Compound & Space group & Case & Method & Remark & Result \\
\hline
Hf$_2$IrAl$_3$ & R-3m, No. 166 & neutral aluminum on the hafnium site, 24-atom supercell & PBEsol & - & density of states within about 0.4 eV of the Fermi level 0.625 states/eV per atom \\
indium monotelluride-I & - & indium-site zinc (4-fold site), 1 out of 16 & HSE06 & doubtful & substitution energy 0.27 eV \\
Sc$_3$As$_2$S & P-3m1, No. 164 & (10-10) slab, 13.1 Å thick film & PET-MAD-S 1.6 (machine-learned potential) & - & surface energy 1.91 J/m2 \\
B11 TiAg & P4/nmm & Sn substituting for Ti, 1 in 16 & vdW-DF-cx & - & density of states within about 0.4 eV of the Fermi level 0.598 states/eV per atom \\
AuCu I & - & copper-site indium, 1 out of 16 & HISS & doubtful: it relaxed to a cell whose proportions differ from the given one's by over 8% & density of states within about 0.4 eV of the Fermi level 0.224 states/eV per atom \\
Nb$_6$Mo$_5$Co & Immm, No. 71 & (001) slab, 6.7 Å thick film & PBEsol & - & work function 4.81 eV \\
Sr$_2$Cu$_2$HfSe$_5$ & C2/m, No. 12 & (010) slab, 8.0 Å thick film & optPBE-vdW & - & ionization energy 4.78 eV \\
Na$_9$Ag$_3$Sb$_4$O$_{16}$ & P2, No. 3 & - & PBEsol & - & mean electron mass 0.43 m_e \\